Task: estimate the r²SCAN result for fluorine at an interstitial site (F_i) in VN (P-6m2) (F at its preferred site, with 3 V and 6 N in its coordination shell).
Answer: closest F-V contact 1.79 Å, closest F-N contact 2.19 Å and separation of the fluorine atom from the closest ideal F-neighboring vanadium lattice site 1.58 Å